First-principles data

Task: estimate the r2SCAN with HSE06 band edges result for GdSi on InAs(001) (remark: this method failed a lab check: a barrier's change between two contacts on one III–V crystal; this method failed a lab check: a barrier's change between two nitrides or other such compounds on Si or Ge; 4f levels left out).
Answer: n-type Schottky barrier -0.53 eV and p-type Schottky barrier 0.78 eV

Q: What does r2SCAN with hybrid band edges give for the GaN–Sc<sub>0.7</sub>Al<sub>0.3</sub>O<sub>1.29</sub>N<sub>0.14</sub> interface (remark: a learned potential made the glass; this method failed a lab check: barrier for electrons)?
A: The conduction-band offset ΔE<sub>c</sub> (Sc<sub>0.7</sub>Al<sub>0.3</sub>O<sub>1.29</sub>N<sub>0.14</sub> minus GaN) is 1.719 eV.

Task: estimate the r2SCAN+rVV10 with HSE06 band edges result for AlP(110) [F-43m] contacted by Co<sub>2</sub>FeSi(110) [Fm-3m] (remark: this method failed a lab check: a barrier's change between two metals on one substrate).
Answer: n-type Schottky barrier 0.15 eV and p-type Schottky barrier 2.11 eV

Q: What does r2SCAN+rVV10 with HSE06 band edges give for a NiAl(110)/Al<sub>2</sub>O<sub>3</sub>(100) (β-gallia structure) stack?
A: The n-type Schottky barrier is 2.49 eV.

Task: estimate the r2SCAN with HSE06 band edges result for ScGe/AlN(000-1) (remark: this method failed its lab check).
Answer: n-type Schottky barrier 2.21 eV and p-type Schottky barrier 3.40 eV

Q: What does r2SCAN with HSE06 band edges give for Re/BP(001) (remark: this method failed a lab check: a barrier's change between two contacts on one III–V crystal; this method failed a lab check: a barrier's change between two nitrides or other such compounds on Si or Ge)?
A: The n-type Schottky barrier is 1.11 eV and the p-type Schottky barrier is 0.84 eV.

Q: What does r2SCAN with HSE06 band edges give for CaMg<sub>2</sub>/4H-SiC(0001) (remark: this method failed its lab check)?
A: The n-type Schottky barrier is 1.21 eV and the p-type Schottky barrier is 1.92 eV.

Q: What does r2SCAN with HSE06 band edges give for YB<sub>12</sub>/CdZnTe<sub>2</sub>(110) (remark: this method failed its lab check)?
A: The n-type Schottky barrier is 0.38 eV and the p-type Schottky barrier is 1.09 eV.

Task: estimate the r2SCAN+rVV10 with HSE06 band edges result for TiAl(101) on ZrO2(110) (polar orthorhombic hafnia structure).
Answer: n-type Schottky barrier 1.38 eV

Q: What does r2SCAN+rVV10 with HSE06 band edges give for HfZrO<sub>4</sub>(001) [P-1] [baddeleyite (001)] contacted by Ra(100) [Im-3m] (remark: this method failed a lab check: a barrier's change between two metals on one substrate)?
A: The n-type Schottky barrier is 0.58 eV and the p-type Schottky barrier is 4.78 eV.

Q: What does r2SCAN+rVV10 with HSE06 band edges give for MnS(100) [Fm-3m] contacted by TbMg(100) [Pm-3m] (remark: this method failed a lab check: a barrier's change between two metals on one substrate; 4f levels left out)?
A: The n-type Schottky barrier is 1.04 eV and the p-type Schottky barrier is 1.78 eV.

Q: What does r2SCAN+rVV10 with HSE06 band edges give for P4/mmm SrNb4O6(001) on P42/mnm MgTa2O6(100) (remark: this method failed a lab check: a barrier's change between two metals on one substrate)?
A: The n-type Schottky barrier is 0.26 eV and the p-type Schottky barrier is 4.18 eV.